First-principles data

crystal	symmetry	case	measured	functional	remark	result
CrMn2Te3	C2/m	-	-	MACE-MPA-0 (machine-learned potential)	-	Hill-averaged shear modulus G<sub>H</sub> 21.29 GPa; polycrystalline Young's modulus (Hill) 54.67 GPa
rhombohedral ordered Sc<sub>0.75</sub>Ga<sub>0.25</sub>N	R-3m	-	-	DFT (PBEsol)	-	conduction-band effective mass 0.33 mₑ
ordered TiSe<sub>0.25</sub>S<sub>1.75</sub>	-	sheet, uniaxially strained by -0.75% along a shortest lattice vector	-	DFT-LDA	doubtful: the cells may differ in a second way, such as a distortion that only some of them made, so their differences needn't come from the stated change	energy relative to the unstrained structure 0.466 meV/atom; uniaxial stress (tension positive) -0.732 N/m
rhombohedral Fe<sub>2</sub>O<sub>3</sub> (ferric oxide)	R-3c	biaxial ε<sub>∥</sub> = +1.5%, (10-10) plane	-	DFT (PBEsol)	doubtful	electron spin polarization in an energy window around E<sub>F</sub> -95.71 %
PbZrO3	Amm2	-	-	DFT (PBE)	-	directionally averaged hole effective mass (harmonic mean) 0.608 mₑ
trigonal InAlPSb	P3m1	-	-	DFT (PBEsol)	-	ΔE<sub>f</sub> -0.1 eV/atom
orthorhombic RhGe (rhodium germanide)	Pnma	+2.4% uniaxial deformation along [100]	-	DFT (PBEsol)	-	density of states within about 0.2 eV of the Fermi energy 0.458 states/eV per atom; energy relative to the unstrained structure 4.957 meV/atom; σ (uniaxial, tension positive) 4.402 GPa
zinc-blende GaSb	F-43m	+1.5% biaxial strain in the (110) plane	-	r2SCAN+SOC	-	mean atomic volume 29 Å^3/atom
4H-ZnS	P63mc	-1.5% biaxial strain in the (0001) plane	unstrained ZnS (4H, P63mc): band gap = 3.85 eV	HSE06@PBE	-	computed VBM–CBM gap 3.4 eV
TiSi2O6	C222	-	-	HSE06 hybrid DFT	-	computed VBM–CBM gap 5.8 eV
hexagonal PbSrPt<sub>2</sub>O<sub>6</sub>	P-6m2	-	-	SevenNet-l3i5 (machine-learned potential)	-	ΔE<sub>f</sub> -1.0 eV/atom
TiSn3S8	R-3m	-	-	r2SCAN meta-GGA	doubtful: it includes the strain energy of another functional's geometry	ΔE<sub>f</sub> -0.7 eV/atom
tetragonal CaIr<sub>2</sub>As<sub>2</sub>	I4/mmm	-	-	r2SCAN meta-GGA	-	mean atomic volume 19 Å^3/atom
NaCu2CrF7	C2/c	-	-	PBE+U	-	magnetic moment per atom 0.4 μ_B/atom
β-copper pyrophosphate	C2/m	biaxial ε<sub>∥</sub> = +0.5%, (100) plane	unstrained Cu2P2O7 (C2/c): density = 4.15 g/cm³	DFT (PBEsol)	not the ground state	unit-cell edge length a 6.963 Å; unit-cell edge length b 8.166 Å; unit-cell parameter c 4.610 Å; density 4.078 g/cm^3; mean distance to the closest neighbouring atom 1.604 Å; shortest Cu–neighbor distance in the first coordination shell 1.913 Å
trigonal AgCuAl<sub>2</sub>	P-3m1	-	-	DFT (PBEsol)	-	density of states within about 0.2 eV of the Fermi energy 0.385 states/eV per atom; avg. Fermi velocity v<sub>F</sub> 10.10 10⁵ m/s
tetragonal TaCoNiSi<sub>2</sub>	I-4m2	using the HfCoNiSi<sub>2</sub> cell parameters	-	PW91	-	computed VBM–CBM gap 0.0 eV
tetragonal SrAl<sub>2</sub>PbO<sub>6</sub>	P4/mmm	pressure: 3 GPa	-	r2SCAN meta-GGA	-	density of states within about 0.2 eV of the Fermi energy 0.470 states/eV per atom
orthorhombic TiVSiGe	Pmm2	-	-	DFT (PBEsol)	-	density of states within about 0.2 eV of the Fermi energy 0.600 states/eV per atom
orthorhombic ordered Nb<sub>0.5</sub>Ta<sub>0.5</sub>Al<sub>2</sub>	Imma	-	-	MACE-MPA-0 (machine-learned potential)	without LO-TO splitting	highest-frequency Γ mode without LO–TO splitting 349 1/cm
hexagonal Mg<sub>2</sub>Pd<sub>3</sub>O<sub>8</sub>	P6<sub>3</sub>mc	strained +1.12% in shear between [1-100] and [0001]	-	DFT (PBEsol)	-	energy relative to the unstrained structure 0.206 meV/atom; shear stress 0.475 GPa
tetragonal InBi (indium bismuthide)	P4/nmm	-1.2% uniaxial deformation along [001]	-	DFT (PBE)	-	average strain perpendicular to the loading direction 0.341 %
tetragonal Al$_2$GaInN$_4$	P$\bar{4}$m2, No. 115	-	-	r2SCAN meta-GGA	-	Hill-averaged shear modulus G<sub>H</sub> 99.44 GPa; polycrystalline Young's modulus (Hill) 253.6 GPa; second-order elastic constant C<sub>11</sub> 361.8 GPa; second-order elastic constant C<sub>12</sub> 55.21 GPa; second-order elastic constant C<sub>13</sub> 149.4 GPa
orthorhombic ordered SnS<sub>0.125</sub>Te<sub>0.875</sub>	Pmmm	-	-	DFT (PBEsol)	-	ΔE<sub>f</sub> -0.3 eV/atom
tetragonal In<sub>4</sub>GaAs<sub>2</sub>P<sub>3</sub>	I-4m2	-	-	SevenNet-0 (machine-learned potential)	-	Hill-averaged shear modulus G<sub>H</sub> 26.45 GPa; polycrystalline Young's modulus (Hill) 68.39 GPa; second-order elastic constant C<sub>11</sub> 93.44 GPa; second-order elastic constant C<sub>12</sub> 31.56 GPa; second-order elastic constant C<sub>13</sub> 39.86 GPa; second-order elastic constant C<sub>33</sub> 85.86 GPa
Mo4SSe7	P3m1	+1.6% biaxial strain in the (0001) plane	-	HSE06@PBE	-	computed VBM–CBM gap 1.0 eV
orthorhombic CdHg<sub>2</sub>ZnS<sub>4</sub>	Amm2	biaxially strained by +4.5% in the (100) plane, cell otherwise fixed	-	DFT (PBEsol)	-	mean distance to the closest neighbouring atom 2.505 Å; shortest S–neighbor distance in the first coordination shell 2.437 Å; maximum distance from S to its first-shell neighbors 2.657 Å
HfNb3N4	Pm-3m	-	-	WC	-	ΔE<sub>f</sub> -1.6 eV/atom
ordered Ta<sub>0.75</sub>Nb<sub>0.25</sub>S<sub>2</sub>	-	sheet	-	r2SCAN meta-GGA	without LO-TO splitting	highest-frequency Γ mode without LO–TO splitting 398 1/cm
monoclinic CuNi<sub>3</sub>Sn<sub>2</sub>Bi	Cm	-1% uniaxial deformation along [001]	-	PET-OMat-S (machine-learned potential)	-	energy relative to the unstrained structure 0.334 meV/atom; σ (uniaxial, tension positive) -0.657 GPa
vacancy-ordered double perovskite cesium hexachloroplatinate	-	+1% [111] uniaxial strain, lateral dimensions fixed	-	SCAN	-	conduction-band effective mass 0.88 mₑ
monoclinic CoAgCu<sub>4</sub>	Cm	-	-	DFT-LDA	-	density of states within about 0.2 eV of the Fermi energy 0.977 states/eV per atom; electron spin polarization in an energy window around E<sub>F</sub> -66.85 %; largest local spin magnetic moment μ<sub>spin</sub> 1.369 Bohr magnetons